1. monoclinic ordered Si0.5Sn0.25Ge0.25 (space group Cc, no. 9): LDA theoretical lowest direct band-gap energy E_dir 0.532 eV
2. triclinic MgZn2In2Se6 (space group P1, no. 1), biaxial ε∥ = -1%, (100) plane: PBEsol (remark: without LO-TO splitting) top zone-centre optical mode 314 cm-1